Calculated properties

the reaction SiH3CH3* → CH3* + SiH3* on Si-terminated C54-TiSi2(111) precovered with 4.4 CH3CH(CH3)O per nm², 1.36 nm² cell by optB88-vdW//rev-vdW-DF2 (remark: the same calculation in rev-vdW-DF2 missed its lab check on clean surfaces' barriers; the layer has a lower arrangement that the search missed; the surface itself rearranges; counts from the reactant's rearranged layer; the top may be too high, as its layer is in a higher form than the reactant's; the search may have missed a lower arrangement of the layer; it binds differently on the clean surface) => TS energy shift, covered minus clean surface, gas-referenced 1.28 eV
N<sub>2</sub>O(ads) → N<sub>2</sub>(ads) + O(ads) on Ru(0001) with 1.3 nm⁻² of preadsorbed 2,4-dimethylpentadienyl, 1.59 nm² cell, dmpd: 2,4-dimethylpentadienyl by rev-vdW-DF2 (remark: this method missed its lab check on clean surfaces' barriers; the clean surface's value is doubtful; the clean surface's cell may differ in width) => TS energy shift, covered minus clean surface, gas-referenced -0.15 eV